Calculated properties

With LAK on r2SCAN geometries, we obtain for an O atom (bonded to 3 Ga; 2.88 Å from the defect) at an O vacancy holding one H (charge +1; as H on metal; the missing O was bonded to 3 Ga; nearest metals Ga at 1.7 Å, Ga at 1.9 Å, Ga at 2.4 Å, Ga at 3.6 Å and Ga at 3.8 Å) in a-In–Ga–Zn–O with cation ratio In:Ga:Zn = 1:4:1 (remark: such values missed their lab check; a learned potential made the glass) a quadrupole coupling C_Q of ¹⁷O of 4.68 MHz.

Calculations on Mo on Al's site in alpha-Al2O3 in R-3c (charge +2, spin 1/2, about C1 symmetry, nucleus: Al with 6 O at 1.83 to 2.00 Å, 3.58 Å from the atom with the most spin) with DD-PBE0 on HSE06 geometries yield a quadrupole coupling eQVzz/h of ²⁷Al of 3.26 MHz and a net spin on the atom (in its Voronoi cell) of 0.005 electrons.

With LAK on r2SCAN geometries, we obtain for an O atom (bonded to 1 In and 2 Ga; 2.86 Å from the defect) at interstitial H (charge -1; as H on metal; nearest metals Ga at 1.9 Å, In at 1.9 Å, Ga at 3.0 Å, Ga at 3.2 Å and Ga at 3.3 Å) in a-In–Ga–Zn–O with cation ratio In:Ga:Zn = 2:3:1 (remark: such values missed their lab check; a learned potential made the glass; usually not the lowest form at this charge) a quadrupole coupling C_Q of ¹⁷O of 4.60 MHz.

With r2SCAN, we obtain for an O atom (bonded to 3 Ga; to 4 Ga without the defect; 2.91 Å from the defect) at interstitial H (charge -1; as a hydroxyl; nearest metals Ga at 2.4 Å, In at 2.6 Å, Ga at 2.7 Å, Ga at 2.8 Å and Ga at 3.1 Å) in amorphous In-Ga-O with In:Ga = 1:2 (remark: not checked against measurements; a learned potential made the glass; metals trap two of the electrons, and in HSE06 such forms are almost never as stable as charge +1; includes a lasting rearrangement of the glass; without the cell's charged background, about 0.2 eV higher per unit of positive charge; with the core hole its sign may differ) an initial-state O 1s binding-energy shift (relative to its element's mean in the defect-free film) of -0.24 eV and an initial-state O 1s binding-energy shift (relative to the same atom without the defect) of -1.17 eV.

Calculations on a Co atom (in C12H10Co2O6; bonded to 5 C and Co, and to Al of the surface; one of 2 alike) of reacted dicobalt hexacarbonyl tert-butylacetylene (rearranged) on pristine Al(111) (surface concentration Γ = 0.91 nm⁻²) with r2SCAN on r2SCAN+rVV10 geometries (remark: other products may be lower) yield a Bader charge of Co (ground state) of 0.36 e, a Bader charge of Co (with the core hole, counting its charge) of 0.26 e and an adsorbate's gain of Bader electrons with the core hole (which overstates the charge transfer) of 0.87.

With LAK on r2SCAN geometries, we obtain for a Ga atom (bonded to 5 O; 3.99 Å from the defect) at an O vacancy holding one H (charge +1; as H on metal; the missing O was bonded to 1 Ga and 2 Zn; nearest metals Ga at 1.8 Å, Zn at 1.9 Å, Zn at 2.1 Å, Zn at 2.9 Å and Ga at 3.3 Å) in amorphous In-Ga-Zn oxide (In:Ga:Zn = 2:1:3) (remark: such values missed their lab check; a learned potential made the glass) a quadrupole coupling C_Q of ⁷¹Ga of 17.7 MHz.

With r2SCAN, we obtain for InGaZnO4 (R3m) with Mn on 11.1% of the Zn sites (1.4×10²¹ cm⁻³) (crystal with Ga and Zn in separate layers, periodic array of neutral dopants, at the undoped r2SCAN lattice, no spin-orbit coupling) (remark: not checked against measurements) a dopant scattering potential for electrons (rms matrix element times cell volume, between states 0.73 Å⁻¹ apart and 1.51 eV from the band edge) of 14 eV Å³.

Calculations on an O atom (neighbours Ga at 1.83 Å (which has 5 O), Ga at 1.92 Å (4 O), Zn at 1.99 Å (5 O); 2.48 Å from the defect) at interstitial H (charge -1; as H on metal; nearest metals Ga at 1.7 Å, Ga at 1.8 Å, Zn at 2.7 Å, Zn at 3.0 Å and Ga at 3.1 Å) in amorphous Ga-Zn-O with Ga:Zn = 2:1 with LAK on r2SCAN geometries (remark: such values missed their lab check; a learned potential made the glass; usually not the lowest form at this charge) yield a quadrupole coupling C_Q of ¹⁷O of 4.51 MHz and a field-gradient asymmetry η of 0.29.

Calculations on gaseous GeMe3(Me-amd) (name: (N,N'-dimethylacetamidinato)trimethylgermane) with binary-encounter-Bethe (BEB) theory on G0W0 levels//ωB97X-D3(BJ) (remark: not checked against measurements) yield a total electron-impact ionization cross section at 50 eV of 28.5 Å², a total electron-impact ionization cross section at 70 eV of 29.9 Å², a total electron-impact ionization cross section at 100 eV of 28.8 Å², a total electron-impact ionization cross section at 200 eV of 22.5 Å², a total electron-impact ionization cross section at 500 eV of 13.0 Å² and a total electron-impact ionization cross section at 1000 eV of 7.84 Å².

With PBEsol, we obtain for polar o-Hf0.25Zr0.75O2 with 3.12% of the cations replaced by Mg and 1.56% of the O sites left vacant as compensation (unstressed, one Zr24Hf7MgO63 SQS, uniform polarization inversion, SA-type oxygen displacement across the cation planes, Pbcm structure on the path) (remark: the same calculation in r2SCAN+rVV10 missed its lab check; real films switch at far lower fields) an intrinsic coercive field from the path's steepest slope (forward) of 14.9 MV/cm and an intrinsic coercive field from the path's steepest slope (backward) of 15.0 MV/cm.

With ωB97M-V//ωB97X-D3(BJ), we obtain for gas-phase GeH4 activation by RhH(CO)3 through oxidative addition to yield RhH2(GeH3)(CO)3 (remark: this method missed its lab check on transition metals' reaction enthalpies) a reaction enthalpy at 298 K of -62.8 kJ/mol, a Gibbs energy of reaction at 100 °C and 1 bar of -7.7 kJ/mol, a Gibbs energy of reaction at 200 °C and 1 bar of 7.6 kJ/mol, a Gibbs energy of reaction at 300 °C and 1 bar of 22.9 kJ/mol and a Gibbs energy of reaction at 400 °C and 1 bar of 38.1 kJ/mol.

With G0W0@ωB97X-D3(BJ)//ωB97X-D3(BJ), we obtain for gaseous MoCp(CO)3 (name: tricarbonyl(cyclopentadienyl)molybdenum) (remark: not checked against measurements) a binding energy of occupied level 1 (counted from the highest, with levels of like energy grouped) of 7.7 eV, a binding energy of occupied level 2 (counted from the highest, with levels of like energy grouped) of 8.0 eV, a binding energy of occupied level 3 (counted from the highest, with levels of like energy grouped) of 9.8 eV, a binding energy of occupied level 4 (counted from the highest, with levels of like energy grouped) of 10.1 eV, a binding energy of occupied level 5 (counted from the highest, with levels of like energy grouped) of 13.3 eV and a binding energy of occupied level 6 (counted from the highest, with levels of like energy grouped) of 13.7 eV.